First-principles data

r²SCAN+rVV10 gives MgInSnAs3(013) (Imm2) (remark: may be polar) a surface energy σ of 0.74 J/m².